According to r2SCAN, a calcium-for-lanthanum substitution in rhombohedral TaLaBa2O6 (space group R-3) (1/4 substitution) has a total magnetic moment per cell of 1 Bohr magnetons and a largest on-site spin moment of 0.091 Bohr magnetons.